Relaxed structures from a DFT study of an Al vacancy near the interface of pseudomorphic Al0.5Ga0.5N on GaN(0001)

They can include metastable forms and reference structures, such as a clean host or a free molecule. Learned potentials proposed many of the starting structures, and made any amorphous part.

A periodic cell (Al79Ga240N320, net moment 3 μB), relaxed in HSE06:
639
Lattice="12.7344 11.0283 0 -12.7344 11.0283 0 0 0 25.6158" pbc="T T T"
N 0.001 1.839 0.727
N -4.778 4.595 0.683
N -1.591 4.597 0.728
N 1.588 4.593 0.686
N 4.777 4.587 0.723
N -6.37 7.352 0.682
N -3.183 7.354 0.728
N -0.006 7.352 0.683
N 3.177 7.359 0.723
N 6.377 7.359 0.684
N -11.141 10.11 0.727
N -7.961 10.108 0.681
N -4.773 10.109 0.727
N -1.595 10.109 0.682
N 1.591 10.114 0.729
N 4.774 10.112 0.689
N 7.964 10.115 0.729
N 11.141 10.109 0.682
N -9.554 12.862 0.683
N -6.364 12.864 0.729
N -3.185 12.865 0.683
N 0.001 12.869 0.728
N 3.181 12.868 0.684
N 6.369 12.87 0.728
N 9.549 12.867 0.683
N -4.775 15.622 0.689
N -1.589 15.625 0.729
N 1.59 15.624 0.683
N 4.777 15.626 0.727
N -3.177 18.383 0.729
N -0.001 18.38 0.683
N 3.186 18.382 0.727
Ga -3.189 3.675 1.336
Ga 3.178 3.671 1.335
Ga -4.782 6.431 1.336
Ga 1.585 6.432 1.335
Ga 4.78 6.437 1.327
Ga -9.546 9.194 1.349
Ga -6.373 9.188 1.335
Ga -3.179 9.193 1.349
Ga -0.006 9.189 1.336
Ga 3.187 9.195 1.349
Ga 6.364 9.192 1.338
Ga -11.139 11.949 1.349
Ga -7.964 11.943 1.336
Ga -1.596 11.945 1.336
Ga 4.77 11.948 1.338
Ga 11.137 11.945 1.336
Ga -6.362 14.705 1.348
Ga -3.186 14.701 1.338
Ga 3.179 14.704 1.336
Ga 6.372 14.709 1.35
Ga -4.776 17.459 1.338
Ga 1.588 17.46 1.336
Ga 4.78 17.465 1.349
Ga -0.005 20.216 1.336
Ga 0.003 3.679 1.351
Ga -1.589 6.436 1.35
Ga 9.557 9.195 1.351
Ga -4.769 11.949 1.35
Ga 1.596 11.953 1.351
Ga 7.964 11.954 1.351
Ga 0.005 14.709 1.35
Ga -1.585 17.465 1.351
N -3.186 3.676 3.297
N 0.001 3.677 3.306
N 3.181 3.675 3.296
N -4.778 6.433 3.297
N -1.591 6.435 3.305
N 1.589 6.432 3.296
N 4.777 6.435 3.292
N -9.549 9.192 3.304
N -6.37 9.19 3.296
N -3.182 9.192 3.305
N -0.003 9.19 3.297
N 3.185 9.193 3.304
N 6.365 9.191 3.298
N 9.553 9.192 3.306
N -11.142 11.948 3.305
N -7.961 11.946 3.297
N -4.773 11.948 3.305
N -1.594 11.946 3.297
N 1.593 11.95 3.306
N 4.773 11.948 3.298
N 7.96 11.95 3.306
N 11.14 11.947 3.297
N -6.365 14.705 3.304
N -3.185 14.703 3.298
N 0.002 14.706 3.306
N 3.181 14.705 3.297
N 6.368 14.707 3.305
N -4.776 17.461 3.298
N -1.59 17.463 3.306
N 1.59 17.461 3.297
N 4.777 17.463 3.305
N -0.002 20.218 3.297
Ga -0.002 1.838 3.933
Ga -4.775 4.597 3.936
Ga -1.594 4.595 3.933
Ga 1.592 4.596 3.934
Ga 4.774 4.597 3.927
Ga -6.367 7.353 3.936
Ga -3.185 7.352 3.933
Ga 0 7.353 3.935
Ga 3.184 7.351 3.927
Ga 6.366 7.352 3.93
Ga -11.144 10.109 3.932
Ga -7.959 10.11 3.936
Ga -4.777 10.109 3.932
Ga -1.591 10.11 3.936
Ga 1.59 10.109 3.932
Ga 4.776 10.111 3.935
Ga 7.958 10.11 3.933
Ga 11.143 10.111 3.936
Ga -9.55 12.867 3.935
Ga -6.369 12.866 3.932
Ga -3.183 12.867 3.936
Ga -0.001 12.866 3.933
Ga 3.184 12.868 3.937
Ga 6.366 12.867 3.933
Ga 9.551 12.868 3.936
Ga -4.775 15.624 3.935
Ga -1.593 15.623 3.933
Ga 1.592 15.625 3.936
Ga 4.774 15.624 3.933
Ga -3.184 18.381 3.933
Ga 0.001 18.382 3.936
Ga 3.182 18.381 3.933
N -0.001 1.838 5.892
N -4.776 4.596 5.894
N -1.593 4.595 5.892
N 1.591 4.596 5.892
N 4.774 4.596 5.888
N -6.368 7.353 5.894
N -3.185 7.352 5.892
N -0.001 7.353 5.893
N 3.183 7.352 5.888
N 6.366 7.352 5.89
N -11.144 10.109 5.892
N -7.96 10.11 5.893
N -4.777 10.109 5.892
N -1.592 10.11 5.894
N 1.59 10.11 5.891
N 4.775 10.11 5.893
N 7.958 10.11 5.892
N 11.142 10.11 5.894
N -9.551 12.867 5.893
N -6.368 12.866 5.891
N -3.184 12.867 5.894
N -0.001 12.867 5.892
N 3.183 12.867 5.894
N 6.366 12.867 5.892
N 9.55 12.867 5.894
N -4.776 15.624 5.893
N -1.593 15.624 5.893
N 1.591 15.624 5.894
N 4.774 15.624 5.892
N -3.185 18.381 5.892
N 0 18.381 5.894
N 3.182 18.381 5.892
Ga -3.184 3.677 6.526
Ga -0.001 3.676 6.525
Ga 3.184 3.677 6.524
Ga -4.776 6.434 6.526
Ga -1.593 6.433 6.525
Ga 1.592 6.434 6.524
Ga 4.774 6.433 6.523
Ga -9.552 9.19 6.526
Ga -6.368 9.191 6.526
Ga -3.185 9.19 6.526
Ga -0.001 9.191 6.525
Ga 3.182 9.19 6.524
Ga 6.366 9.19 6.524
Ga 9.55 9.191 6.526
Ga -11.144 11.947 6.525
Ga -7.96 11.948 6.525
Ga -4.777 11.947 6.525
Ga -1.592 11.948 6.526
Ga 1.59 11.947 6.526
Ga 4.775 11.948 6.526
Ga 7.958 11.948 6.526
Ga 11.142 11.948 6.526
Ga -6.369 14.705 6.524
Ga -3.184 14.705 6.526
Ga -0.001 14.704 6.526
Ga 3.183 14.705 6.526
Ga 6.366 14.705 6.526
Ga -4.777 17.462 6.524
Ga -1.593 17.462 6.526
Ga 1.591 17.462 6.526
Ga 4.774 17.462 6.526
Ga 0 20.219 6.526
N -3.185 3.676 8.483
N -0.002 3.676 8.485
N 3.183 3.676 8.482
N -4.777 6.434 8.483
N -1.594 6.433 8.485
N 1.591 6.433 8.482
N 4.774 6.433 8.484
N -9.552 9.19 8.485
N -6.368 9.19 8.483
N -3.185 9.19 8.485
N -0.001 9.191 8.483
N 3.182 9.19 8.484
N 6.366 9.19 8.482
N 9.549 9.19 8.485
N -11.144 11.947 8.485
N -7.96 11.947 8.483
N -4.777 11.947 8.485
N -1.593 11.947 8.483
N 1.59 11.947 8.485
N 4.774 11.948 8.483
N 7.957 11.947 8.485
N 11.141 11.948 8.483
N -6.369 14.704 8.484
N -3.185 14.705 8.483
N -0.001 14.704 8.486
N 3.183 14.705 8.483
N 6.366 14.705 8.486
N -4.777 17.462 8.482
N -1.593 17.461 8.486
N 1.591 17.462 8.484
N 4.774 17.462 8.486
N -0.001 20.219 8.483
Ga -0.003 1.837 9.118
Ga -4.776 4.596 9.116
Ga -1.594 4.595 9.118
Ga 1.592 4.596 9.115
Ga 4.773 4.595 9.117
Ga -6.368 7.353 9.116
Ga -3.186 7.352 9.119
Ga 0 7.353 9.115
Ga 3.181 7.351 9.117
Ga 6.367 7.353 9.115
Ga -11.145 10.109 9.119
Ga -7.959 10.11 9.116
Ga -4.778 10.109 9.119
Ga -1.592 10.11 9.116
Ga 1.589 10.109 9.118
Ga 4.775 10.11 9.115
Ga 7.956 10.109 9.118
Ga 11.142 10.11 9.116
Ga -9.551 12.867 9.115
Ga -6.37 12.866 9.118
Ga -3.184 12.867 9.116
Ga -0.002 12.866 9.119
Ga 3.183 12.867 9.116
Ga 6.365 12.866 9.118
Ga 9.55 12.867 9.116
Ga -4.776 15.624 9.115
Ga -1.594 15.623 9.118
Ga 1.592 15.624 9.116
Ga 4.773 15.623 9.119
Ga -3.186 18.38 9.118
Ga 0 18.381 9.116
Ga 3.181 18.38 9.119
N -0.004 1.836 11.078
N -4.775 4.596 11.073
N -1.596 4.593 11.078
N 1.592 4.596 11.072
N 4.771 4.594 11.078
N -6.367 7.353 11.073
N -3.188 7.351 11.079
N 0 7.353 11.072
N 3.179 7.351 11.078
N 6.367 7.353 11.072
N -11.147 10.107 11.079
N -7.959 10.11 11.073
N -4.78 10.107 11.079
N -1.591 10.11 11.073
N 1.588 10.108 11.078
N 4.776 10.111 11.072
N 7.955 10.108 11.078
N 11.143 10.11 11.073
N -9.55 12.867 11.072
N -6.371 12.864 11.078
N -3.183 12.867 11.073
N -0.004 12.865 11.079
N 3.184 12.868 11.073
N 6.363 12.865 11.078
N 9.551 12.867 11.073
N -4.775 15.624 11.072
N -1.596 15.622 11.078
N 1.592 15.625 11.073
N 4.771 15.622 11.079
N -3.188 18.379 11.078
N 0.001 18.382 11.073
N 3.179 18.379 11.079
Ga -3.188 3.675 11.716
Ga -0.001 3.677 11.704
Ga 3.18 3.674 11.714
Ga -4.779 6.432 11.716
Ga -1.592 6.434 11.704
Ga 1.588 6.432 11.714
Ga 4.776 6.434 11.704
Ga -9.551 9.191 11.705
Ga -6.371 9.189 11.716
Ga -3.183 9.191 11.705
Ga -0.004 9.189 11.715
Ga 3.183 9.191 11.704
Ga 6.363 9.189 11.715
Ga 9.551 9.191 11.704
Ga -11.143 11.948 11.704
Ga -7.963 11.945 11.715
Ga -4.775 11.948 11.704
Ga -1.596 11.946 11.716
Ga 1.592 11.949 11.704
Ga 4.771 11.946 11.715
Ga 7.959 11.948 11.705
Ga 11.138 11.946 11.716
Ga -6.367 14.705 11.704
Ga -3.187 14.703 11.715
Ga 0 14.705 11.705
Ga 3.18 14.703 11.716
Ga 6.367 14.706 11.705
Ga -4.779 17.46 11.715
Ga -1.592 17.462 11.705
Ga 1.588 17.46 11.716
Ga 4.775 17.463 11.706
Ga -0.004 20.217 11.716
N -3.216 3.659 13.683
N 0.028 3.693 13.657
N 3.152 3.658 13.682
N -4.807 6.416 13.683
N 1.559 6.416 13.682
N -1.563 6.451 13.659
N 4.804 6.451 13.659
N -9.522 9.208 13.66
N -6.399 9.173 13.684
N -3.154 9.208 13.66
N -0.032 9.173 13.682
N 3.212 9.208 13.658
N 6.335 9.172 13.682
N 9.58 9.208 13.658
N -7.991 11.929 13.682
N -1.623 11.93 13.683
N 4.744 11.931 13.681
N 11.11 11.929 13.683
N -11.114 11.964 13.659
N -4.746 11.965 13.659
N 1.621 11.966 13.659
N 7.988 11.965 13.659
N -6.338 14.721 13.658
N -3.214 14.686 13.681
N 0.029 14.722 13.659
N 3.152 14.687 13.683
N 6.396 14.722 13.66
N -4.807 17.444 13.682
N 1.56 17.444 13.684
N -1.562 17.479 13.659
N 4.804 17.479 13.66
N -0.032 20.201 13.684
Ga 0 1.839 14.277
Al -4.778 4.595 14.264
Ga -1.591 4.596 14.277
Al 1.588 4.593 14.26
Ga 4.776 4.596 14.276
Al -6.37 7.352 14.265
Ga -3.183 7.354 14.277
Al -0.004 7.352 14.262
Ga 3.184 7.354 14.276
Al 6.364 7.351 14.264
Ga -11.142 10.11 14.278
Al -7.962 10.109 14.265
Ga -4.774 10.11 14.278
Al -1.594 10.109 14.265
Ga 1.592 10.111 14.276
Al 4.772 10.11 14.261
Ga 7.961 10.111 14.276
Al 11.139 10.108 14.265
Al -9.554 12.864 14.263
Ga -6.366 12.866 14.276
Al -3.186 12.865 14.264
Ga 0.001 12.868 14.278
Al 3.181 12.866 14.264
Ga 6.368 12.868 14.277
Al 9.548 12.866 14.264
Al -4.777 15.622 14.261
Ga -1.591 15.625 14.277
Al 1.589 15.623 14.264
Ga 4.776 15.625 14.278
Ga -3.182 18.382 14.276
Al -0.003 18.38 14.265
Ga 3.184 18.382 14.278
N 0.026 1.853 16.235
N -4.81 4.577 16.16
N -1.566 4.611 16.235
N 1.555 4.574 16.155
N 4.802 4.611 16.235
N -6.401 7.334 16.161
N -0.036 7.334 16.158
N 6.332 7.333 16.161
N -3.157 7.369 16.235
N 3.21 7.369 16.235
N -11.116 10.125 16.236
N -7.993 10.091 16.161
N -4.747 10.125 16.236
N -1.625 10.09 16.161
N 1.618 10.127 16.233
N 4.741 10.094 16.155
N 7.987 10.127 16.234
N 11.107 10.09 16.161
N -9.585 12.845 16.158
N -3.216 12.847 16.16
N 3.15 12.849 16.16
N 9.516 12.848 16.161
N -6.339 12.881 16.234
N 0.027 12.884 16.236
N 6.394 12.884 16.236
N -4.807 15.603 16.155
N -1.564 15.64 16.235
N 1.558 15.605 16.16
N 4.803 15.641 16.236
N -3.156 18.397 16.234
N -0.034 18.362 16.161
N 3.211 18.398 16.236
Ga -3.195 3.671 16.804
Al 0.002 3.678 16.798
Ga 3.168 3.668 16.797
Ga -4.786 6.428 16.804
Al -1.589 6.436 16.799
Ga 1.577 6.425 16.797
Al 4.777 6.435 16.794
Al -9.547 9.194 16.8
Ga -6.378 9.185 16.805
Al -3.179 9.193 16.8
Ga -0.01 9.185 16.805
Al 3.188 9.197 16.794
Ga 6.356 9.189 16.798
Al 9.553 9.193 16.801
Al -11.14 11.949 16.799
Ga -7.969 11.942 16.805
Al -4.77 11.95 16.8
Ga -1.601 11.942 16.804
Ga 4.765 11.944 16.804
Ga 11.131 11.941 16.804
Al 1.596 11.952 16.799
Al 7.962 11.951 16.8
Al -6.36 14.705 16.794
Ga -3.193 14.698 16.804
Al 0.004 14.708 16.8
Ga 3.173 14.7 16.804
Al 6.371 14.708 16.8
Ga -4.783 17.453 16.798
Al -1.588 17.465 16.8
Ga 1.581 17.457 16.804
Al 4.779 17.465 16.8
Ga -0.012 20.213 16.805
N 0.028 3.693 18.693
N 4.803 6.449 18.7
N -1.561 6.452 18.693
N -9.518 9.211 18.695
N -3.149 9.209 18.695
N 3.219 9.216 18.685
N 9.579 9.208 18.697
N -11.112 11.965 18.693
N -4.74 11.966 18.694
N 1.626 11.97 18.694
N 7.991 11.967 18.694
N -6.328 14.722 18.685
N 0.034 14.725 18.694
N 6.4 14.726 18.694
N -1.559 17.481 18.694
N 4.808 17.483 18.694
N -3.218 3.658 18.763
N 3.143 3.656 18.752
N -4.809 6.416 18.763
N 1.554 6.409 18.752
N -6.4 9.173 18.764
N -0.03 9.171 18.765
N 6.329 9.176 18.754
N -7.991 11.931 18.765
N -1.622 11.928 18.764
N 4.742 11.933 18.764
N 11.107 11.927 18.764
N -3.213 14.684 18.764
N 3.151 14.689 18.764
N -4.807 17.437 18.754
N 1.559 17.444 18.763
N -0.035 20.2 18.764
Ga 0.005 1.84 19.332
Al -4.783 4.593 19.332
Ga -1.587 4.6 19.332
Al 1.581 4.589 19.326
Ga 4.781 4.602 19.312
Al -6.374 7.35 19.332
Al -0.007 7.347 19.331
Al 6.356 7.347 19.313
Ga -3.177 7.357 19.332
Ga 3.192 7.354 19.312
Ga -11.137 10.113 19.333
Al -7.966 10.107 19.333
Ga -4.767 10.113 19.333
Al -1.597 10.105 19.333
Ga 1.602 10.117 19.333
Al 4.768 10.109 19.33
Ga 7.961 10.113 19.337
Al 11.133 10.104 19.333
Al -9.56 12.863 19.331
Ga -6.357 12.872 19.333
Al -3.188 12.861 19.332
Ga 0.008 12.873 19.332
Al 3.177 12.866 19.332
Ga 6.375 12.873 19.333
Al 9.542 12.863 19.332
Al -4.78 15.618 19.33
Ga -1.583 15.629 19.333
Al 1.586 15.622 19.332
Ga 4.783 15.63 19.333
Ga -3.18 18.382 19.337
Al -0.007 18.377 19.332
Ga 3.191 18.386 19.333
N 4.806 4.337 21.222
N -4.812 4.577 21.225
N 1.543 4.567 21.223
N -6.404 7.333 21.225
N -0.059 7.332 21.224
N 6.53 7.447 21.172
N 2.976 7.508 21.222
N -7.995 10.087 21.226
N -1.627 10.089 21.226
N 4.74 10.105 21.227
N 11.106 10.088 21.226
N -9.599 12.825 21.225
N -3.214 12.842 21.226
N 3.148 12.854 21.226
N 9.516 12.852 21.225
N -4.798 15.596 21.227
N 1.558 15.606 21.226
N -0.03 18.359 21.225
N 0.025 1.851 21.295
N -1.567 4.612 21.295
N -3.16 7.368 21.294
N -11.116 10.12 21.295
N -4.742 10.118 21.294
N 7.995 10.146 21.297
N 1.609 10.154 21.296
N -6.321 12.858 21.296
N 0.027 12.893 21.294
N 6.398 12.892 21.295
N -1.557 15.642 21.295
N 4.805 15.644 21.295
N -3.136 18.396 21.297
N 3.215 18.399 21.295
Ga 3.131 3.647 21.879
Ga -3.197 3.673 21.864
Al -0.008 3.672 21.865
Ga -4.79 6.429 21.864
Al -1.601 6.434 21.866
Ga 1.541 6.403 21.879
Al -9.547 9.193 21.865
Ga -6.378 9.184 21.863
Al -3.177 9.189 21.865
Ga -0.01 9.186 21.862
Ga 6.35 9.216 21.884
Al 9.553 9.193 21.864
Al 3.185 9.254 21.886
Al -11.147 11.938 21.866
Ga -7.969 11.94 21.862
Al -4.758 11.935 21.867
Ga -1.598 11.94 21.864
Ga 11.128 11.939 21.863
Al 1.591 11.969 21.867
Ga 4.766 11.957 21.866
Al 7.966 11.961 21.866
Al -6.312 14.674 21.886
Ga -3.181 14.693 21.865
Al 0.007 14.712 21.866
Ga 3.174 14.705 21.864
Al 6.371 14.713 21.865
Ga -4.762 17.435 21.885
Al -1.577 17.464 21.866
Ga 1.584 17.458 21.864
Al 4.78 17.467 21.865
Ga -0.013 20.209 21.863
N 3.138 3.648 23.827
N -3.219 3.659 23.823
N 0.032 3.695 23.761
N -4.811 6.415 23.823
N 1.545 6.409 23.827
N -1.562 6.453 23.762
N -9.516 9.211 23.761
N -6.401 9.171 23.823
N -3.147 9.209 23.761
N -0.034 9.171 23.823
N 3.218 9.227 23.769
N 6.337 9.187 23.832
N 9.586 9.212 23.762
N -7.993 11.927 23.822
N -1.623 11.928 23.823
N 4.742 11.933 23.825
N 11.107 11.928 23.823
N -11.112 11.963 23.762
N -4.735 11.963 23.762
N 1.626 11.975 23.763
N 7.995 11.975 23.762
N -6.319 14.716 23.769
N -3.213 14.683 23.825
N 0.037 14.727 23.762
N 3.15 14.688 23.824
N 6.402 14.728 23.761
N -4.795 17.438 23.832
N 1.56 17.443 23.823
N -1.551 17.481 23.762
N 4.81 17.484 23.761
N -0.035 20.198 23.823
N 4.81 6.454 23.951
Ga 0.003 1.84 24.391
Al -4.78 4.595 24.399
Ga -1.589 4.599 24.391
Al 1.583 4.591 24.407
Ga 4.78 4.574 24.37
Al -6.372 7.351 24.399
Ga -3.181 7.355 24.392
Al -0.012 7.352 24.401
Ga 3.167 7.368 24.37
Al 6.393 7.368 24.391
Ga -11.139 10.11 24.391
Al -7.963 10.106 24.398
Ga -4.768 10.109 24.391
Al -1.595 10.107 24.398
Ga 1.591 10.121 24.394
Al 4.773 10.115 24.41
Ga 7.971 10.122 24.393
Al 11.139 10.108 24.398
Al -9.558 12.856 24.401
Ga -6.358 12.86 24.394
Al -3.185 12.863 24.401
Ga 0.004 12.874 24.392
Al 3.18 12.869 24.401
Ga 6.373 12.874 24.392
Al 9.548 12.868 24.4
Al -4.773 15.62 24.41
Ga -1.584 15.627 24.392
Al 1.589 15.624 24.4
Ga 4.781 15.629 24.391
Ga -3.168 18.386 24.394
Al -0.001 18.379 24.4
Ga 3.19 18.385 24.39
